Calculated properties

According to B3LYP-D3(BJ), HF with O=C(O)C(F)Cl as an additive (temperature 170 °C, pressure 5000 Pa) (remark: the pressure is the additive's, beside 1,000 Pa of HF) has a helper's saddle energy on nitride of -0.42 eV and a helper's saddle energy on oxide of 0.21 eV.
At the B3LYP-D3(BJ) level, HF/TFA (260 °C, 10000 Pa) (remark: the pressure is the additive's, beside 1,000 Pa of HF) shows a helper's saddle energy on nitride of -0.46 eV and a helper's saddle energy on oxide of 0.26 eV.
At the B3LYP-D3(BJ) level, HF with O=C(O)C(Cl)(Cl)Cl as an additive (temperature 220 °C, pressure 1500 Pa) (remark: the pressure is the additive's, beside 1,000 Pa of HF) shows a helper's saddle energy on nitride of -0.45 eV and a helper's saddle energy on oxide of 0.22 eV.
According to PBE-D3, HF with O=C(O)C(F)(F)C(F)(F)F as an additive (temperature 265 °C, pressure 3000 Pa) (remark: the pressure is the additive's, beside 1,000 Pa of HF) has a helper's saddle energy on nitride of -0.66 eV, a helper's share of the nitride's rate of 0.50, a helper's saddle energy on oxide of 0.04 eV, a log10 of the nitride's etch rate in nm/min of -0.16 and a log10 of the selectivity for nitride of 3.07.
According to B3LYP-D3(BJ), HF with O=C(O)C1(F)CC1, 200 °C, 10000 Pa (remark: the pressure is the additive's, beside 1,000 Pa of HF) has a helper's saddle energy on nitride of -0.39 eV.
According to B3LYP-D3(BJ), HF with O=C(O)C(F)(F)C(F)F as an additive (temperature 300 °C, pressure 15000 Pa) (remark: the pressure is the additive's, beside 1,000 Pa of HF) has a helper's saddle energy on nitride of -0.48 eV and a helper's saddle energy on oxide of 0.25 eV.